At the DD-RSH-CAM level, B-site P (PB) in cubic BAs shows a closest phosphorus–arsenic distance, charge state +2 of 2.28 Å, a P dopant offset from the lattice site at q = +2 of 0.04 Å, a closest phosphorus–arsenic distance, charge state +1 of 2.29 Å, a P dopant offset from the lattice site at q = +1 of 0.06 Å, a closest phosphorus–arsenic distance, charge state 0 of 2.29 Å and a P dopant offset from the lattice site at q = 0 of 0.14 Å.
At the DD-RSH-CAM level, P on Al's site in In3AlAs4 [P-43m] (an ordered alloy) shows a closest phosphorus–arsenic distance, charge state +2 of 2.36 Å, a P dopant offset from the lattice site at q = +2 of 0.01 Å, a closest phosphorus–arsenic distance, charge state 0 of 2.36 Å and a P dopant offset from the lattice site at q = 0 of 1.39 Å.